DFT results

ion-pair production in the gas phase (e + Ir(O)H2 → IrH2⁺ + O⁻ + e) by PBE0-D3(BJ)//ωB97X-D3(BJ) (remark: not checked against measurements) → thermodynamic threshold energy at 0 K 11.87 eV
gas-phase dissociative ionization e⁻ + BMe(OH)2 → B(OH)2 + CH3⁺ + 2 e⁻ by ωB97M-V//ωB97X-D3(BJ) (remark: not checked against measurements) → thermodynamic threshold energy at 0 K 14.30 eV
dissociative (e,2e) reaction of gas-phase LaOCl leading to neutral LaCl and the O⁺ ion by B2GP-PLYP-D3(BJ)//ωB97X-D3(BJ) (remark: not checked against measurements; a ground state's spin is unsure) → thermodynamic threshold energy at 0 K 21.22 eV
e + SnCl2(NH2)2 → Cl + SnCl(NH2)2+ + 2e (dissociative ionization, gas phase) by B2GP-PLYP-D3(BJ)//ωB97X-D3(BJ) (remark: not checked against measurements) → thermodynamic threshold energy at 0 K 11.01 eV